DFT (r2SCAN) predicts that Mo4NbTa3 in P4/mmm has a mean density of states in a window of roughly ±0.4 eV centred on E_F of 0.709 states/eV per atom.